Computed values

Compound & Symmetry & System & Theory & Remark & Result \\
\hline
gallium(III) arsenide & - & zinc substitutional on gallium next to an arsenic vacancy defect (ZnGa–VAs), total magnetic moment 0 μB for q = 0 and 1 μB for q = -1, metastable configuration at q = 0 & HSE06 & one charge is never the lowest (negative U); one vibration describes it poorly; such barriers missed their lab check, and real ones can be far lower & classical capture barrier from the configuration-coordinate curves (electron capture at charge 0) 0.03 eV; Marcus capture barrier (electron capture at charge 0) 0.02 eV \\
gas-phase dissociative ionization e⁻ + Pt(MeCp)HMe2 → Pt(MeCp)HMe + CH3⁺ + 2 e⁻ & - & - & PBE0-D3(BJ)//ωB97X-D3(BJ) & not checked against measurements & thermochemical threshold energy at 0 K 12.28 eV \\
a-InGaZnO$_4$ at a low density of 4.75 g/cm³ & - & O vacancy holding one H (charge 0; as H on metal; the missing O was bonded to 3 In; nearest metals In at 1.8 Å, In at 2.0 Å, In at 2.2 Å, Zn at 3.1 Å and Zn at 3.3 Å) & HSE06 & not checked against measurements; a learned potential made the glass; it may ionize in a larger cell & energy relative to the mean of the two neighbouring charge states (positive if this form is never stable) 0.57 eV \\
cubic yttria & - & nitrogen substitutional on oxygen (NO), total magnetic moment 1 μB for q = +4 and 2 μB for q = +3, metastable configuration at q = +3 & r2SCAN & it has rearranged away from the named sites; one charge is never the lowest (negative U); a lower electronic state was found; this method missed its lab check & transition level above valence band (+4/+3) 2.08 eV; transition level below conduction band (+4/+3) 2.59 eV \\
α-Al2O3 & R-3c & C on O's site next to N on O's site, charge +2, C1 symmetry, local vibrational mode: the highest of 2, shared by the defect's C and N & r2SCAN & - & share of the mode's kinetic energy (on the defect's C) 0.55; share of the mode's kinetic energy (on the defect's N) 0.41; angle of the motion from the c axis (for the defect's C) 35 degrees \\
reaction AlI3* → AlI2* + I* on Al-terminated θ-CuAl2(001) precovered with 15.7 Al per nm² & - & periodic surface cell of 1.46 square nanometres & rev-vdW-DF2 & this method missed its lab check on clean surfaces' barriers; an adsorbed state may be short-lived & activation barrier from the adsorbed reactant 0.15 eV \\
gas-phase dissociative ionization e⁻ + Co(CO)$_2$(NO)(thf) → Co(CO)$_2$(NO) + THF⁺ + 2 e⁻ & - & thf: tetrahydrofuran & PBE0-D3(BJ)//ωB97X-D3(BJ) & not checked against measurements & thermochemical threshold energy at 0 K 9.79 eV \\
zinc(II) oxide & - & silver substitutional on zinc next to a zinc vacancy defect (AgZn–VZn), charge 0, spin 1/2, about Cs symmetry, nucleus: Zn with 4 O at 1.97 to 1.98 Å, 2.99 Å from the atom with the most spin & DD-PBE0 on HSE06 geometries & the isotropic part lacks core polarization & isotropic ⁶⁷Zn hyperfine coupling a -3.90 MHz; axial ⁶⁷Zn hyperfine coupling b (A∥ = a + 2b) 0.07 MHz \\
amorphous gallium zinc oxide with an atomic Ga:Zn ratio of 5:1 & - & Ga atom (bonded to 4 O; to 5 O without the defect; 3.89 Å from the defect) at an O vacancy (charge 0; the missing O was bonded to 2 Ga and 1 Zn; nearest metals Zn at 1.6 Å, Ga at 1.7 Å, Ga at 1.7 Å, Ga at 3.2 Å and Ga at 3.7 Å) & LAK on r2SCAN geometries & such values missed their lab check; a learned potential made the glass & quadrupole coupling C_Q of ⁷¹Ga -20.9 MHz \\
pristine Re(0001) surface & - & reaction H2O → OH* + H* (dissociative adsorption), 1.05 nm² simulation cell & rev-vdW-DF2//r2SCAN+rVV10 & r2SCAN+rVV10 missed its lab check on barriers & activation barrier (from the adsorbed state) 0.73 eV; transition-state energy (relative to the separated reactants) 0.16 eV; reverse barrier 1.59 eV \\
gaseous Se(SiH3)2 & - & name: bis(silyl)selenium & G0W0@ωB97X-D3(BJ)//ωB97X-D3(BJ) & not checked against measurements & binding energy of occupied level 8 (counted from the highest, with levels of like energy grouped) 22.0 eV \\
free-standing TiO$_2$(110) thin film (rutile, P42/mnm, 6 cation layers) & - & unpassivated slab, 2×1 in-plane supercell, 1 Sr in place of Ti and 1 missing O per 38 Å², dopants in the second cation plane & one-shot HSE06 on r2SCAN+rVV10 orbitals and geometries & not checked against measurements; one-shot gaps come out too wide in this compound; the k-mesh can miss a band edge & electron affinity (face near the dopants) 4.75 eV; electron affinity (far face) 4.41 eV; computed band gap (counting any surface states) 4.0 eV \\
rutile stannic oxide & - & aluminum substitutional on tin next to an antimony substitutional on tin (AlSn–SbSn), charge +1, spin 1/2, about C1 symmetry, nucleus: Sn with 6 O at 2.06 to 2.09 Å, 3.67 Å from the atom with the most spin & HSE06 & - & net spin on the atom (in its Voronoi cell) -0.001 electrons \\
amorphous indium gallium oxide with an atomic In:Ga ratio of 3:1 & - & O atom (bonded to 3 In and 1 Ga; 3.93 Å from the defect) at an O vacancy holding two H (charge 0; as two H on metals; the missing O was bonded to 3 In and 1 Ga; nearest metals In at 2.1 Å, Ga at 2.2 Å, In at 2.3 Å, In at 2.4 Å and In at 3.3 Å) & r2SCAN & such values missed their lab check; a learned potential made the glass & quadrupole coupling C_Q of ¹⁷O -3.43 MHz; field-gradient asymmetry η 0.41 \\
gallium(III) nitride & - & cadmium substitutional on gallium next to an interstitial hydrogen atom ($\mathrm{Cd_{Ga}}$–$\mathrm{H_{i}}$), charge 0, atom: N with 3 Ga at 1.90 to 1.91 Å and 1 Cd at 2.16 Å, 2.2 Å from the defect & PBEsol ΔSCF on r2SCAN geometries & such values missed their lab check & core-level N 1s binding-energy shift (relative to the perfect crystal) -0.49 eV \\
beta-gallium(III) oxide & C2/m & aluminum substitutional on gallium next to a magnesium substitutional on gallium (AlGa–MgGa), charge 0, spin 1/2, on the Ga site with 6 O at a mean 2.00 Å and the Ga site with 6 O at a mean 2.00 Å, about C1 symmetry, nucleus: Ga with 4 O at 1.81 to 1.86 Å, 3.23 Å from the atom with the most spin & HSE06 & the isotropic part lacks core polarization & isotropic ⁶⁹Ga hyperfine coupling a -6.67 MHz; axial ⁶⁹Ga hyperfine coupling b (A∥ = a + 2b) 0.54 MHz \\